Calculated properties

With LDA, we obtain for a CuInP₂S₆-type monolayer of CuAlP₂Se₆ (fixed-lattice homogeneous switching) (remark: not checked against measurements) a barrier to ferroelectric switching of 1.43 meV per 10-atom cell.